r2SCAN+rVV10 predicts that a short-circuited W(110)/Hf0.5Zr0.5O2(001)/W(110) capacitor with a polar Pca2_1 film (8 cation planes thick, ordered alloy, bcc W strained to fit the film, abrupt single-domain model, polarization counted from cubic fluorite, with 1/2 O removed and 1/2 N added for each outermost cation at its top interface, polarized away from the top interface, at the interface that the polarization points toward) (remark: not checked against measurements) has an areal density of contacts from the film's O to the electrode's W of 8.8 per nm², a shortest length of contacts from the film's O to the electrode's W of 2.02 Å, a mean length of contacts from the film's O to the electrode's W of 2.09 Å, an areal density of contacts from the film's Zr to the electrode's W of 15.1 per nm², a shortest length of contacts from the film's Zr to the electrode's W of 2.82 Å and a mean length of contacts from the film's Zr to the electrode's W of 3.26 Å.